First-principles data

## SrMoF6 in P312
HSE results
calculated least direct gap: 2.29 eV

## SrNdIO6 in P-31c
HSE results
remark: 4f levels left out
calculated least direct gap: 4.50 eV
calculated band gap with spin-orbit coupling: 4.50 eV
calculated least direct gap with spin-orbit coupling: 4.50 eV

## LiCa2ScTe4 in P2/m
HSE results
calculated least direct gap: 1.17 eV
calculated band gap with spin-orbit coupling: 0.87 eV
calculated least direct gap with spin-orbit coupling: 0.87 eV

## Ba4FeRh2O9 in P321
HSE results
calculated least direct gap: 1.41 eV

## LiBeGaCl4 in P21/m
HSE results
calculated least direct gap: 5.23 eV
calculated band gap with spin-orbit coupling: 4.86 eV

## Sn3S2Br2 in C2/m
HSE results
calculated least direct gap: 1.72 eV
calculated band gap with spin-orbit coupling: 1.31 eV
calculated least direct gap with spin-orbit coupling: 1.66 eV

## Ca2AuP in Fm-3m
HSE results
calculated least direct gap: 0.62 eV
calculated band gap with spin-orbit coupling: 0.33 eV
calculated least direct gap with spin-orbit coupling: 0.33 eV

## C13H16N4OS in P-1
HSE results
calculated least direct gap: 3.15 eV
calculated band gap with spin-orbit coupling: 3.13 eV

## Na8GeP4 in Fd-3m
HSE results
calculated least direct gap: 1.08 eV
calculated band gap with spin-orbit coupling: 1.03 eV

## Sr2InGaTe5 in Cmc21
HSE results
calculated least direct gap: 1.22 eV
calculated band gap with spin-orbit coupling: 0.87 eV
calculated least direct gap with spin-orbit coupling: 1.05 eV

## K3Ta2AsS11 in Cc
HSE results
calculated least direct gap: 2.86 eV
calculated band gap with spin-orbit coupling: 2.76 eV
calculated least direct gap with spin-orbit coupling: 2.83 eV
measured: optical gap 2.21 eV (powder, electronic absorption spectroscopy)

## Rb2NaCeF8 in I-4m2
HSE results
calculated least direct gap: 0.39 eV